aqueous scission of the Si-C bond in Si(OH)2F-CH2SiH3, modelling SiC or SiCO, by a pair of HF molecules, associative mechanism, 3 additional explicit waters, preformed etchant complex at 1 mol/L / ωB97M-V/SMD//B3LYP-D4 (remark: this method missed its lab check; B3LYP-D4 and ωB97M-V disagree, so the saddle may be misplaced) / electronic part (gas phase) of the Gibbs activation barrier at 25 °C: 66.0 kJ mol⁻¹ / solvation part of ΔG_act (continuum model, T = 25 °C): 5.7 kJ mol⁻¹ / ZPE part of the Gibbs barrier (25 °C): 7.6 kJ mol⁻¹ / thermal correction to ΔH‡ at 25 °C (ZPE not included): -1.5 kJ mol⁻¹ / activation entropy term −TΔS‡ at 25 °C: 59.7 kJ mol⁻¹
attack of aqueous F⁻ on the oxide of SiGe (modeled by the Ge(OH)3-OSiH3 cluster) with rupture of the Ge–O bond, plus 6 explicit H2O, etchant conc. 1 M, proceeding associatively / ωB97M-V/SMD//B3LYP-D4 (remark: this method missed its lab check) / electronic part (gas phase) of the Gibbs activation barrier at 25 °C: 38.6 kJ mol⁻¹ / solvation part of ΔG_act (continuum model, T = 25 °C): 16.2 kJ mol⁻¹ / ZPE part of the Gibbs barrier (25 °C): -3.3 kJ mol⁻¹ / thermal correction to ΔH‡ at 25 °C (ZPE not included): -2.3 kJ mol⁻¹ / activation entropy term −TΔS‡ at 25 °C: 4.3 kJ mol⁻¹
aqueous acid hydrolysis of the Si-H bond of Si(SiH3)2F-H, a cluster model of silicon, with H3O⁺, plus 3 explicit H2O, etchant conc. 1 M, proceeding associatively / ωB97M-V/SMD//B3LYP-D4 (remark: this method missed its lab check; probably too high, as the hydronium must stay beside the bond) / electronic part (gas phase) of the Gibbs activation barrier at 25 °C: 83.9 kJ mol⁻¹ / solvation part of ΔG_act (continuum model, T = 25 °C): -24.3 kJ mol⁻¹ / ZPE part of the Gibbs barrier (25 °C): -4.3 kJ mol⁻¹ / thermal correction to ΔH‡ at 25 °C (ZPE not included): -2.6 kJ mol⁻¹ / activation entropy term −TΔS‡ at 25 °C: 56.4 kJ mol⁻¹
aqueous Si-Ge scission with the HF/H3O⁺ pair as the etchant (SiH2(OH)-GeH3 cluster for SiGe), associative mechanism, 3 additional explicit waters, preformed etchant complex at 1 mol/L / ωB97M-V/SMD//B3LYP-D4 (remark: this method missed its lab check; ωB97M-V's barriers for Ge and SiGe are far above those from measured etch rates) / electronic part (gas phase) of the Gibbs activation barrier at 25 °C: 176.6 kJ mol⁻¹ / solvation part of ΔG_act (continuum model, T = 25 °C): -149.9 kJ mol⁻¹ / ZPE part of the Gibbs barrier (25 °C): 9.9 kJ mol⁻¹ / thermal correction to ΔH‡ at 25 °C (ZPE not included): 1.3 kJ mol⁻¹ / activation entropy term −TΔS‡ at 25 °C: 45.9 kJ mol⁻¹